| compound | space group | system | experimental value | theory | remark | result |
|---|---|---|---|---|---|---|
| In$_{3}$Ga$_{2}$P$_{4}$Sb | R3m | under biaxial strain of -0.8% in the (0001) plane | - | PET-OMAD-S (machine-learned potential) | without LO-TO splitting | highest optical phonon frequency at Γ 350 cm⁻¹ |
| WMoSiGe$_{3}$ | Amm2 | - | - | PET-OMAD-S (machine-learned potential) | - | V/N 14.5 Å³/atom |
| ScNi4Ag | F-43m | on the lattice of NdNi4Ag | - | DFT (r2SCAN) | - | computed band gap 0.00 eV |
| Ge$_{3}$SnO$_{8}$ | Cmmm | - | - | PET-OMat-S (machine-learned potential) | - | V/N 10.5 Å³/atom |
| Cs$_{2}$YbCl$_{4}$ | I4/mmm | pressurized to 3 GPa | - | SevenNet-0 (machine-learned potential) | - | V/N 32.4 Å³/atom |
| Si5C2Ge3 | R3m | at 2 GPa | - | MACE-MPA-0 (machine-learned potential) | - | V/N 16.2 Å³/atom |
| ScInAlN$_{3}$ | P3m1 | under uniaxial strain of -0.75% in the [1$\bar{1}$00] direction | - | DFT (r2SCAN) | - | average Poisson strain 0.186 % |
| TiSnO$_{4}$ | I$\bar{4}$m2 | under biaxial strain of +1.5% in the (001) plane | - | mBEEF | - | computed band gap 2.71 eV |
| Ta$_{3}$CN$_{2}$ | P$\bar{6}$2m | - | - | PET-OMAD-S (machine-learned potential) | - | enthalpy of formation -1.06 eV per atom |
| CuCd$_{2}$InS$_{4}$ | I$\bar{4}$2m | - | - | rev-vdW-DF2 | - | V/N 23.8 Å³/atom |
| gallium(III) nitride (GaN) | R3m | - | GaN (P63mc): static permittivity = 9 (300 K) | DFT-PBEsol | - | low-frequency dielectric constant 10.5 |
| Pd$_{3}$CuAu$_{2}$In$_{6}$ | R$\bar{3}$ | - | - | DFT (r2SCAN) | - | V/N 20.8 Å³/atom |
| Ti$_{3}$TaNb$_{2}$W$_{3}$Al$_{3}$ | Cmm2 | - | - | DFT-PBEsol | - | computed band gap 0.00 eV |
| BaCu$_{2}$SiS$_{4}$ | I$\bar{4}$2m | - | - | TASK | - | m$_{h}$* (harmonic average over directions) 0.905 m_e |
| Cu$_{2}$GaBSe$_{4}$ | I$\bar{4}$ | - | - | hybrid DFT (HSE06) | - | computed band gap 2.12 eV |
| LuMo$_{5}$ | P4/mmm | under uniaxial strain of +0.5% in the [100] direction | - | PET-OMAD-S (machine-learned potential) | - | V/N 16.6 Å³/atom |
| NiPSe | Pmn2$_{1}$ | - | - | DFT (r2SCAN) | - | average DOS within approximately ±0.2 eV of the Fermi level 0.553 states/eV per atom |
| Ca$_{2}$H$_{3}$Br | P$\bar{3}$m1 | - | - | DFT (r2SCAN) | - | lowest Γ-point phonon frequency excluding acoustic modes (imaginary reported as negative) 102.4 cm⁻¹; orientationally averaged electronic relative permittivity ε$_{r}$,∞ 4.376; zero-frequency electronic refractive index (directional average) 2.092 |
| SrZnAsH | P3m1 | - | - | DFT-PBEsol | - | Debye temperature from elastic wave velocities 346.4 K |
| HfPdGe | Pnma | - | - | DFT (LDA) | doubtful: it includes the strain energy of another functional's geometry | enthalpy of formation -0.90 eV per atom |
| Sr$_{2}$CuAg | P4/mmm | - | - | HISS | - | B$_{0}$ 25 GPa |
| hexagonal InGaO$_{3}$ | P6$_{3}$/mmc | under uniaxial strain of -2.25% in the [11$\bar{2}$0] direction | - | r²SCAN+D4 | - | low-frequency dielectric constant 11.5 |
| KNaZn$_{2}$P$_{2}$ | P$\bar{3}$m1 | - | - | PET-OMAD-S+D3(BJ) (machine-learned potential) | without LO-TO splitting | highest optical phonon frequency at Γ 348 cm⁻¹ |
| InGa$_{3}$P$_{3}$Bi | R3m | - | - | GFN1-xTB (tight binding) | - | lowest Γ-point phonon frequency excluding acoustic modes (imaginary reported as negative) 27.97 cm⁻¹ |